Computed values

- the reaction Al(C2H5)3F* + IrF5* → Al(C2H5)2F* + Ir(C2H5)F5* on Al/Ir-terminated IrAl(110): optB88-vdW//rev-vdW-DF2 (remark: this method puts whole depositions too far uphill; a bond is so stretched that an adsorbate may be little more than its pieces) ΔE of reaction with adsorbates at infinite separation 0.34 eV
- bare W(110), reaction [S]* + Mo(NMe2)4 → NMe2* + [S]Mo(NMe2)3* (Mo(NMe2)4 = tetrakis(dimethylamido)molybdenum) at a full inhibitor layer of butanethiol (bound by BuSH → C4H9* + S* + ½ H2; 2.7 per nm²), less one molecule per cell,, 1.48 nm² cell: r2SCAN+rVV10 (remark: not checked against measurements) adsorbed-product state energy with respect to the isolated reactants -1.04 eV, net reaction energy with reactants and products at infinite separation 1.99 eV
- the reaction cyclo[CCCH2CH2CCCH2CH2]* + O* → cyclo[CCCH2CH2CCCH2CH]* + OH* on Ir(211): optB88-vdW//rev-vdW-DF2 (remark: not checked against measurements) ΔE of reaction with adsorbates at infinite separation -0.14 eV
- Br-covered Cu(111) (1.1 Br atoms per nm² on the terrace), etch step *CuBr + *Br → CuBr2(g) (the Cu is an adatom, and takes Br from the terrace), 0.88 nm² cell: rev-vdW-DF2//r2SCAN+rVV10 (remark: not checked against measurements) energy change of the surface reaction up to the adsorbed products, without desorption -0.07 eV
- otherwise H-covered Si(110), reaction SiH3* + H* → SiH2* + H2(g) (elimination from an adsorbed fragment; the group's H leaves with the other site's H) at two bonded surface atoms (Ge-SiH3 and Ge-H), 1.25 nm² cell: r2SCAN+rVV10 (remark: not checked against measurements; the path's product lies well above the lowest) reaction energy to the separated products 2.00 eV, pre-desorption reaction energy (to adsorbed products) 1.93 eV, ΔE_des of the gaseous product 0.07 eV
- methylated a-SiO₂ slab modeling SiOCH, bearing 2.8 Si-CH₃ groups and 1.4 OH groups per nm², reaction [C2H3O2]* + Ru(EtCp)(NC4H4) → EtCp* + [C2H3O2]Ru(NC4H4) (Ru(EtCp)(NC4H4) = (ethylcyclopentadienyl)(pyrrolyl)ruthenium) at a full inhibitor layer of acetic acid (bound by AcOH + OH* → C2H3O2* + H2O; 0.7 per nm²), 1.45 nm² cell: r2SCAN+rVV10 (remark: not checked against measurements; one patch of a glass that a learned potential made; the slab may have a lower form) net reaction energy with reactants and products at infinite separation 2.89 eV
- OH/4H-SiC(0001) (one OH on every first-layer Si), reaction O-H* + MoCl5 → O-MoCl4* + HCl, 0.98 nm² cell: HSE06-D3(BJ)//r2SCAN+rVV10 with a ωB97M-V cluster correction (remark: not checked against measurements; on the hexagonally stacked one of this polytype's two terraces) adsorbed-product state energy with respect to the isolated reactants -0.83 eV, net reaction energy with reactants and products at infinite separation -0.52 eV, gaseous product desorption energy 0.30 eV
- elementary step SiBr₂* → SiBr* + Br* on Si-terminated MoSi₂(101̄1) (hexagonal phase): rev-vdW-DF2 (remark: not checked against measurements; the surface itself rearranges) ΔE of reaction with adsorbates at infinite separation -0.57 eV
- Si(100)(2×1)-Br, one Br atop each dimer atom, etch step (*Si)2(*SiBr)SiBr + H(g) → Si-H-Si, with the radical bridging the two atoms whose bond has parted (H• breaking the Si-Si dimer bond), 1.18 nm² cell: HSE06-D3(BJ)//r2SCAN+rVV10 (remark: not checked against measurements; its electronic state is in doubt) reaction energy relative to the separated reactants -0.69 eV
- dissociation of adsorbed COH into adsorbed CO and H on the Al/Co-terminated CoAl(110) surface: RPBE//rev-vdW-DF2 (remark: not checked against measurements) ΔE of reaction with adsorbates at infinite separation -1.35 eV
- decomposition of adsorbed Al(N(CH₃)₂)Cl₂ to surface-bound Al(N(CH₃)₂)Cl and one Cl adatom on the Al-terminated (110) surface of Al₃Ta: RPBE//rev-vdW-DF2 (remark: this method puts whole depositions too far uphill) ΔE of reaction with adsorbates at infinite separation 0.37 eV
- *SiCl₂ → *SiCl + *Cl on NbSi₂(101̄2) (Si-terminated): r2SCAN+rVV10//rev-vdW-DF2 (remark: not checked against measurements) ΔE of reaction with adsorbates at infinite separation -0.96 eV
- the reaction SiClN(C(CH3)(NCH(CH3)2))(CH(CH3)2)* → iPr-amd* + SiCl* on Co/Si-terminated CoSi(100), iPr-amd: N,N'-diisopropylacetamidinate: optB88-vdW//rev-vdW-DF2 (remark: not checked against measurements) ΔE of reaction with adsorbates at infinite separation -0.36 eV
- Ir(CH₂CHCH₂)(CH₂CHCH)* → Ir(CH₂CHCH₂)* + CH₂CHCH* step on the Si-terminated IrSi(011) surface, indexed with b < a < c: RPBE//rev-vdW-DF2 (remark: this method puts whole depositions too far uphill) ΔE of reaction with adsorbates at infinite separation -0.58 eV
- bare (0001) face of ruthenium, reaction HfI4 → HfI4* (between the inhibitors) at a full inhibitor layer of butanal (bound by butanal → C4H7O* + ½ H2; 3.8 per nm²), 1.57 nm² cell: optB88-vdW//r2SCAN+rVV10 (remark: not checked against measurements; the inhibitors move aside, over an unknown barrier) adsorbed-product state energy with respect to the isolated reactants -2.43 eV
- β-Si₃N₄(0001) surface with 6.0 NH₂ and 6.0 NH groups per nm², etch step (*N)2SiF2 + H2(g) → (*N)SiHF2 + *NH (H2 breaking the Si-N back bond; once the site has reacted with 1 HF; the site also has a dative bond to *NH2), 1.50 nm² cell: r2SCAN+rVV10 (remark: not checked against measurements; other bonds change too) reaction energy relative to the separated reactants 0.00 eV, reaction energy ΔE = E(product) − E(separated reactants), most favorable site found -0.02 eV
- dissociation of adsorbed MoOBr into adsorbed MoO and Br on Mo(321): optB88-vdW//rev-vdW-DF2 (remark: this method puts whole depositions too far uphill) ΔE of reaction with adsorbates at infinite separation -0.37 eV
- SiO* ⟶ O* + Si* dissociation on the Si-terminated (101̄2) facet of TaSi₂: RPBE//rev-vdW-DF2 (remark: not checked against measurements; the surface itself rearranges) ΔE of reaction with adsorbates at infinite separation -0.47 eV
- amorphous Si₂N₂O with surface coverages of 1.7 nm⁻² for NH₂, 3.4 nm⁻² for OH and 3.4 nm⁻² for NH, reaction O-H* + GeH4 → O-GeH3* + H2, 1.18 nm² cell: ωB97M-V//r2SCAN+rVV10 (remark: not checked against measurements; its edge-sharing tetrahedra may be unusually reactive; one patch of a glass that a learned potential made; the slab has a lower form) adsorbed-product state energy with respect to the isolated reactants -0.23 eV, net reaction energy with reactants and products at infinite separation -0.15 eV, gaseous product desorption energy 0.07 eV
- hydrogen-covered Si₀.₇₅Ge₀.₂₅ (001) surface with 2×1 periodicity, apart from the reaction site, reaction Cl* + H* → HCl(g) (recombinative desorption) at neighbouring atoms of two dimers in one row (Si-Cl and Si-H), 2.41 nm² cell: HSE06-D3(BJ)//r2SCAN+rVV10 (remark: not checked against measurements; one random arrangement of the alloy) reaction energy to the separated products 3.18 eV, pre-desorption reaction energy (to adsorbed products) 3.10 eV, ΔE_des of the gaseous product 0.08 eV
- reaction Ru(chd)(CO)2* → Ru(CO)2* + chd* on Al-terminated RuAl(100), chd: 1,3-cyclohexadiene: rev-vdW-DF2 (remark: this method puts whole depositions too far uphill) ΔE of reaction with adsorbates at infinite separation -0.31 eV
- Mo(NH₂)Cl₃* → MoCl₃* + NH₂* on the Mo/N-terminated β-Mo₂N(001) surface: RPBE//rev-vdW-DF2 (remark: this method puts whole depositions too far uphill) ΔE of reaction with adsorbates at infinite separation 0.69 eV
- elementary step CH₂CCH* → CH₂C* + CH* on the Ru/Si-terminated (110) surface of RuSi in the CsCl structure type: optB88-vdW//rev-vdW-DF2 (remark: not checked against measurements) ΔE of reaction with adsorbates at infinite separation 0.04 eV
- reaction SiCH3* → CH3* + Si* on Si-terminated TiSi(210) (axes b < c < a): r2SCAN+rVV10//rev-vdW-DF2 (remark: not checked against measurements) ΔE of reaction with adsorbates at infinite separation 0.27 eV
- *PF₃ → *PF₂ + *F on Mo₃Si(110) (Si-terminated): optB88-vdW//rev-vdW-DF2 (remark: not checked against measurements) ΔE of reaction with adsorbates at infinite separation -0.16 eV
- amorphous CaMgSi2O6, reaction Si-O + H2O → Si-OH + H-O of one molecule with one Si-O bond, at one 1.68 Å bond picked as typical, with the attacked Si bonded to 4 O, and the leaving O to 2 Si and 1 Ca at angles of 89° and 124° to the bond: rev-vdW-DF2 on r2SCAN+rVV10 geometries (remark: the same calculation in r2SCAN+rVV10 missed its lab check on reaction energies; a learned potential made the glass; other bonds change too; the search is unsure in glasses with a metal; includes a lasting rearrangement of the glass) overall reaction energy from the free gas molecule and guest-free glass to the product (negative if downhill) 0.49 eV
- amorphous SiC:H dielectric whose H atomic fraction is 42% (represented by Si₄₀C₄₄H₆₀), reaction Si-Si + H2O → Si-OH + H-Si of one molecule with one Si-Si bond, at one 2.41 Å bond picked as typical, with the attacked Si bonded to 3 C and 1 Si, and the leaving Si to 3 C and 1 Si at angles of 100°, 104° and 118° to the bond: r2SCAN on r2SCAN+rVV10 geometries (remark: the same calculation in r2SCAN+rVV10 missed its lab check on reaction energies; the glass is a bond-switching model) overall reaction energy from the free gas molecule and guest-free glass to the product (negative if downhill) -0.10 eV
- O-terminated TiN(111) with 1 ML O on the sites of the next N layer and H on 1/3 of the O atoms, reaction O-H* + HfCp2Me2 → O-Hf(C5H5)2Me* + CH4 (HfCp2Me2 = bis(cyclopentadienyl)dimethylhafnium), 0.93 nm² cell: r2SCAN+rVV10 (remark: not checked against measurements) net reaction energy with reactants and products at infinite separation -1.84 eV
- m-ZrO₂(1̄11) hydroxylated with 4.5 bridging OH nm⁻², reaction OH* + AcOH → OAc* + H2O (AcOH = acetic acid), 1.33 nm² cell: ωB97M-V//r2SCAN+rVV10 (remark: not checked against measurements; the product isn't quite the equation's) adsorbed-product state energy with respect to the isolated reactants -1.68 eV, net reaction energy with reactants and products at infinite separation -1.16 eV
- amorphous TiO₂ with 4.1 OH/nm², reaction O-H* + TiCl4 → O-TiCl3* + HCl at a full inhibitor layer of bis(dimethylamino)dimethylsilane (bound by SiMe2(NMe2)2 + H* → SiC4H12N* + C2H7N; 2.0 per nm²), 1.46 nm² cell: rev-vdW-DF2//r2SCAN+rVV10 (remark: not checked against measurements; one patch of a glass that a learned potential made) net reaction energy with reactants and products at infinite separation 0.47 eV
- the reaction Sc(CH3NCH2)(N(CH3)2)2* → Sc(N(CH3)2)2* + CH3NCH2* on Al/Sc-terminated Al3Sc(111): rev-vdW-DF2 (remark: this method puts whole depositions too far uphill) ΔE of reaction with adsorbates at infinite separation -0.26 eV
- the reaction CH3C(CH2)NC* → CH3C(CH)NC* + H* on Ni(111): RPBE//rev-vdW-DF2 (remark: not checked against measurements) ΔE of reaction with adsorbates at infinite separation -0.22 eV